With rSCAN, we obtain for a $\mathrm{N_{i}}^{0}$ center in TiCrN$_{2}$ (P4/mmm, No. 123) (32-atom supercell) a density of states within about 0.4 eV of the Fermi level of 0.377 states/eV per atom, a spin polarisation near the Fermi level of 0.64 %, a net spin moment of the cell of 16.24 μB and a largest spin moment on one atom of 2.624 μB.

Calculations on a $\mathrm{Ti_{V}}$ center in SbVSe$_{4}$ (P-6m2, No. 187) ((0001) biaxial strain ε$_{∥}$ = +2% (ordered-cell indexing), 1 of 4 sublattice sites) with PBE yield a density of states within about 0.4 eV of the Fermi level of 0.507 states/eV per atom, a spin polarisation near the Fermi level of 16.19 % and a largest spin moment on one atom of 1.448 μB.